First-principles data

When Ho2S3 (P21/m) is calculated with DFT (r2SCAN), the holmium 5d occupation number per atom is 1.8, the sulfur 3p occupation number per atom is 4.7 and the sulfur 3p band centre (filled states only, valence band top at zero) is -2.19 eV.
We ran DFT (r2SCAN) on Mn3Ni12Zn (P4/mmm) and found that its manganese 3d occupation number per atom is 5.7, its barycentre of the filled part of the Mn 3d band referenced to the Fermi energy is -2.50 eV, its nickel 3d occupation number per atom is 8.8, its barycentre of the filled part of the Ni 3d band referenced to the Fermi energy is -2.03 eV, its zinc 3d occupation number per atom is 10 and its barycentre of the filled part of the Zn 3d band referenced to the Fermi energy is -7.25 eV.